Simulation summary

formula & space group & theory & remark & average distance from the V site to its 4 nearest neighbors [Å] \\
\hline
cubic FeVSb & - & r²SCAN & - & 2.491 \\
V$_{3}$HfO$_{8}$ & P$\bar{4}$m2, No. 115 & PBEsol & doubtful & 1.891 \\